Crystal	Symmetry	Method	Remark	Net magnetic moment [μB per atom]
Sc3Zr6Hg4B16	P3m1	r²SCAN	-	0.00
Sn<sub>2</sub>ZnCdN<sub>4</sub>	Pmn2<sub>1</sub>, no. 31	r²SCAN	-	0.00
CdZnGe2P4	I-4	r²SCAN	-	0.00
In3AlN4	Pmn21	r²SCAN	-	0.00
CuGeSbTe	R3m, no. 160	r2SCAN+rVV10	-	0.00
CaGe2O5	Cmce	r²SCAN	-	0.00
Li<sub>3</sub>Sb<sub>4</sub>O<sub>12</sub>	P-1, no. 2	r2SCAN+rVV10	the magnetic order is undecided	0.05
Ca6NiCu5As6	P-62m	HSE06	-	0.00
Cu13Se2S5	P21	r²SCAN	-	0.00
Hf<sub>3</sub>Sc<sub>2</sub>	Cmcm, no. 63	r²SCAN	-	0.00
RhAuPb2	P-3m1	r²SCAN	-	0.00
BaMg30B42	P-62m	r²SCAN	-	0.00
LaBi2CuO4Br2	Cccm	HSE06	-	0.00
Bi<sub>2</sub>Au<sub>5</sub>Cu<sub>17</sub>	I4/mmm, no. 139	r²SCAN	-	0.00
Na<sub>2</sub>SiAs<sub>2</sub>	Ibam, no. 72	r2SCAN+rVV10	-	0.00
phenacite-type Ge<sub>3</sub>N<sub>4</sub>	-	r²SCAN	-	0.00